Simulation summary

optB86b-vdW run on a 3-layer stack of α-In2Se3-type Ga2Se3 (fourfold side down) in AbBcA BcCaB CaAbC stacking, sites lettered from the bottom, anions in capitals (remark: not checked against measurements; rough, as the gap is nearly or fully closed; sensitive to the choice of valence shells) finished: binding energy per interface between layers = 20.89 meV Å⁻²
r²SCAN+rVV10 run on parallel bilayer of Bi2Se3 sliding from AbCaB CaBcA to AbCaB AbCaB stacking, site letters run upward through the stack, cations lowercase and anions uppercase (remark: not checked against measurements) finished: interlayer binding energy (in AbCaB CaBcA stacking) = 18.11 meV/Å², sliding barrier (out of AbCaB CaBcA stacking) = 34.48 meV per unit cell, sliding barrier per area (out of AbCaB CaBcA stacking) = 2.338 meV/Å², sliding barrier (out of AbCaB AbCaB stacking) = 14.33 meV per unit cell, peak interlayer shear stress (out of AbCaB CaBcA stacking) = 472 MPa
rev-vdW-DF2 run on 4-layer stack of H-MoTe2 in AbA CaC AbA BcB stacking, site letters run upward through the stack, cations lowercase and anions uppercase (remark: not checked against measurements; sensitive to the choice of valence shells) finished: binding energy per interface between layers = 22.77 meV Å⁻²
rev-vdW-DF2 run on 4-layer GaS stack in AbbA BccB CaaC AccA stacking order, site letters run upward through the stack, cations lowercase and anions uppercase (remark: not checked against measurements; this method probably binds layers somewhat too strongly) finished: binding energy per interface between layers = 15.85 meV Å⁻²
LDA run on antiparallel bilayer of Sb2Te3 sliding from AbCaB CbAcB to AbCaB AcBaC stacking, site letters run upward through the stack, cations lowercase and anions uppercase (remark: not checked against measurements; the LDA lacks long-range dispersion) finished: interlayer BE = 18.76 meV Å⁻²
rev-vdW-DF2 run on bilayer of α-In2Se3-type Al2Se3 (fourfold side down) sliding from AbBcA BaAcB to AbBcA CbBaC stacking, site letters run upward through the stack, cations lowercase and anions uppercase (remark: not checked against measurements; rough, as the gap is nearly or fully closed; sensitive to the choice of valence shells) finished: interlayer binding energy (in AbBcA BaAcB stacking) = 16.94 meV/Å², peak interlayer shear stress (out of AbBcA BaAcB stacking) = 284 MPa
optB86b-vdW run on single-layer BN stacked on polar single-layer Ga₂Se₃ with the α-In₂Se₃ structure, √7×√7 on √3×√3 cells, rotated by 11°, the polar layer strained to fit, the polar layer's dipole towards BN, which lies on its fourfold side (remark: not checked against measurements; sensitive to the choice of valence shells) finished: interlayer BE = 18.01 meV Å⁻², interlayer gap Δz between the interfacial atomic planes = 3.460 Å
r²SCAN+rVV10 run on ZrSSe(Se-Zr-S)/SnS₂ on sliding AbC AbC → AbC BcA, ZrSSe on top and its atoms listed from the bottom, stacking notation starts at the bottom, capitals mark anions, common in-plane lattice imposed on the layers (remark: not checked against measurements) finished: Eb (AbC AbC) = 16.81 meV Å⁻², sliding energy barrier from AbC AbC stacking = 22.58 meV per unit cell, areal sliding energy barrier out of AbC AbC stacking = 1.912 meV Å⁻², energy barrier for sliding out of AbC BcA stacking = 9.31 meV per unit cell, τ_max for interlayer sliding out of AbC AbC stacking = 410 MPa
LDA run on parallel AlS bilayer (GaSe prototype) translating from AbbA BccB to AbbA CaaC stacking, site letters run upward through the stack, cations lowercase and anions uppercase (remark: not checked against measurements; the LDA lacks long-range dispersion) finished: interlayer BE = 8.00 meV Å⁻²
rev-vdW-DF2 run on 5-layer MoS₂ slab with layer registry AbA BcB CaC AbA CaC, anions in capitals, site letters run upward through the stack, cations lowercase and anions uppercase (remark: not checked against measurements; this method probably binds layers somewhat too strongly) finished: binding energy per interface between layers = 22.66 meV Å⁻²
r²SCAN+rVV10 run on heterobilayer with SnS₂ on top of polar CuGaP₂Se₆, √3×√3/1×1 supercell, twist angle 30°, polar layer strained to match, its polarization pointing away from SnS₂, which is on its Cu-free side (remark: not checked against measurements) finished: interlayer BE = 15.70 meV Å⁻², interlayer gap Δz between the interfacial atomic planes = 3.190 Å, vacuum-to-vacuum electrostatic potential step (top minus bottom) = -0.454 V, transferred electron density Δn from the polar layer to SnS₂ = 3.77 ×10¹² cm⁻²
r²SCAN+rVV10 run on bilayer of MoSiGeN4 (N-Ge-N-Mo-N-Si-N from the bottom) on WSi2N4 sliding from AbBcBbA BcCaCcB to AbBcBbA CaAbAaC stacking, stacking notation starts at the bottom, capitals mark anions, common in-plane lattice imposed on the layers (remark: not checked against measurements) finished: interlayer binding energy (in AbBcBbA BcCaCcB stacking) = 27.40 meV/Å², sliding barrier (out of AbBcBbA BcCaCcB stacking) = 15.95 meV per unit cell, sliding barrier per area (out of AbBcBbA BcCaCcB stacking) = 2.165 meV/Å², sliding barrier (out of AbBcBbA CaAbAaC stacking) = 11.76 meV per unit cell, peak interlayer shear stress (out of AbBcBbA BcCaCcB stacking) = 617 MPa